Simulation summary

Al2NaKSi2 [No. 99], neutral missing Na atom, 48-atom cell / DFT-LDA (remark: doubtful) / net spin magnetic moment per cell: 0.000 Bohr magnetons / highest spin magnetic moment among all atomic sites: 0.000 Bohr magnetons
Ge3SeTe2 [P3m1], (11-20) surface, 6.1 Å film / PET-MAD-S 1.6 (machine-learned potential) / surface energy γ: 0.4 J m⁻²
La4Au2Ag3 [P-3m1] / DFT (PBEsol) / unit cell dimension a: 5.100 Å / c-axis lattice parameter: 9.819 Å
HfO2 [No. 60] / OFR2 / m_e*: 0.99 mₑ
FeRh5Ga4 [P4/mmm], (110) surface, 4.2 Å film / BEEF-vdW / net magnetization: 0.4 μ_B/atom
In4AuPd15 [No. 123], neutral missing Pd atom (site 5 of 6), 40-atom cell / DFT-LDA / density of electronic states g(E) within roughly 0.4 eV on either side of the Fermi level: 0.805 states/eV per atom
Al2CuIr2MnZr2 [No. 115], Ir-site Ag (site 1 of 2), 1 in 8 / HSE06 hybrid DFT (remark: doubtful: the average over energy may be far from the value at the Fermi level itself, and can even change the other way) / density of electronic states g(E) within roughly 0.4 eV on either side of the Fermi level: 0.262 states/eV per atom
Sb6Se6TeS2 [No. 8] / MACE-MPA-0+D3(BJ) (machine-learned potential) / formation energy per atom: -0.3 eV/atom
Ga4Au6Sr [No. 187], neutral missing Au atom (4-fold site), 33-atom cell / MS1 / density of electronic states g(E) within roughly 0.4 eV on either side of the Fermi level: 0.342 states/eV per atom
(001)-oriented Zn8Ag2Ir surface [No. 71], 5.7 Å film / DFT (PBEsol) / calculated E_g: 0.0 eV
(100)-oriented InTlSe surface [No. 12], 21.6 Å film / HSE06 hybrid DFT / calculated E_g: 0.0 eV
ZnMg2Cd3Se5Te [No. 8] / AM05 (remark: doubtful: it includes the strain energy of another functional's geometry) / formation energy referenced to the Cm phases of Cd3Zn3Se5Te and Cd3Mg3Se5Te: 8.609 meV atom⁻¹
MoBaO3 [No. 194], neutral Mo self-interstitial, 40-atom cell / r2SCAN meta-GGA / maximum atomic displacement in the host lattice: 0.985 Å
(001)-oriented Y3Ge2Si2 surface [No. 12], 20.0 Å film / DFT-LDA / calculated E_g: 0.0 eV
In4NiCa [No. 63] / HSE06 hybrid DFT / calculated E_g: 0.0 eV
CdGeN2, (010) film, about 14 Å thick (on the ordered crystal's own axes) / HSE06 hybrid DFT / calculated lowest direct band-gap energy E_dir: 2.267 eV
Ba2PtAl [R3m], (11-20) surface, 4.4 Å film / r2SCAN meta-GGA / electron work function: 2.4 eV
(110)-oriented Zn2AgSc surface [No. 216], 11.3 Å film / MS-B86bl (remark: doubtful) / density of electronic states g(E) within roughly 0.2 eV on either side of the Fermi level: 0.520 states/eV per atom
InPdMg5 [No. 123], In-site Cd, 1 in 4 / PET-OMat-S (machine-learned potential) / substitutional energy: 0.1 eV
Sc4PdIn3 [P4/mmm], (110) surface, 11.6 Å film / SevenNet-l3i5 (machine-learned potential) / surface energy γ: 0.7 J m⁻²
Cu3Na3P2Se7S [No. 1] / DFT (PBEsol) / mean atomic volume: 23 Å³/atom
Ni2YB2C [No. 139] / MACE-MPA-0 (machine-learned potential) / formation energy per atom: -0.5 eV/atom
(11-20)-oriented CuAuF6 surface [No. 148], 10.6 Å film / r2SCAN meta-GGA / mean nearest-neighbor separation: 1.868 Å / geometric slab thickness excluding atomic radii: 10.10 Å / shortest interatomic distance: 1.734 Å
Al2CrZr3C2 [No. 156], Cr-site Fe, 1 in 4 / HSE06 hybrid DFT / density of electronic states g(E) within roughly 0.4 eV on either side of the Fermi level: 0.286 states/eV per atom / spin polarization around the Fermi energy: 6.57 % / net spin magnetic moment per cell: 10.15 Bohr magnetons / highest spin magnetic moment among all atomic sites: 3.324 Bohr magnetons